Computed values

[r2SCAN+rVV10] KI(100) [Fm-3m]/HfSe2(0001) [P-3m1] stack: work of separation = 0.20 J/m², shortest distance across = 3.58 Å, interface dipole = -0.08 eV
[r2SCAN+rVV10] Ba2NF(10-14) [R-3m]/BaTiO3(100) [Amm2] stack: work of separation = 3.17 J/m², shortest distance across = 1.80 Å, interface dipole = -2.68 eV
[r2SCAN+rVV10 with HSE06 band edges] ZrSi(010) [Cmcm]/Si3Ge(110) [P-4m2] [diamond structure (100)] (remark: this method failed a lab check: a barrier's change between two metals on one substrate): electron barrier = 0.68 eV, hole barrier = 0.14 eV
[r2SCAN+rVV10 with HSE06 band edges] SnS2(0001) [P-3m1]/Zr3GeO8(101) [I-42m] heterointerface: valence offset (film less substrate) = -0.24 eV, conduction offset (film less substrate) = -3.67 eV
[r²SCAN] a-ZrO2 with a LaMg metal gate (remark: a learned potential made the glass; this method failed a lab check: effective work function on HfO₂): effective work function = 3.570 eV
[r2SCAN+rVV10] CaS(100) [Fm-3m]/AlP(110) [F-43m] stack: work of separation = 0.41 J/m², shortest distance across = 2.39 Å, interface dipole = -1.30 eV
[r2SCAN+rVV10 with HSE06 band edges] SnO(001) [P4/nmm]/BaO2(001) [I4/mmm] heterointerface: valence offset (film less substrate) = 3.42 eV, conduction offset (film less substrate) = -0.19 eV
[r²SCAN] interstitial oxygen segregated at the NiSi(212)/Si(001) interface, 0.56×10¹⁴ per cm² (remark: another sort of site lies lower; an idealized interface; this method failed its lab check): shift of the electron barrier (doped less clean) = -0.01 eV